According to a collision-limit estimate on ωB97M-V//PBE0-D3(BJ), the gas-phase reaction BiMe2Cl → BiMe2 + Cl (remark: not checked against measurements) has an upper-bound log10 k(p→∞) at 200 °C, with k in s⁻¹ of -19.8, an upper-bound log10 k(p→∞) at 300 °C, with k in s⁻¹ of -13.5 and an upper-bound log10 k(p→∞) at 400 °C, with k in s⁻¹ of -9.1. At the r2SCAN level, TaPt3 (space group Pmmn) (r2SCAN structure, axes a < c < b) shows a Sharvin conductance per unit area through the (001) plane of 0.284 ×10¹⁵ S/m², a Sharvin conductance per unit area through the (100) plane of 0.537 ×10¹⁵ S/m², a Sharvin conductance per unit area through the (010) plane of 0.553 ×10¹⁵ S/m², a Sharvin conductance per unit area through the (110) plane of 0.523 ×10¹⁵ S/m², a Sharvin conductance per unit area through the (101) plane of 0.466 ×10¹⁵ S/m² and a Sharvin conductance per unit area through the (011) plane of 0.438 ×10¹⁵ S/m².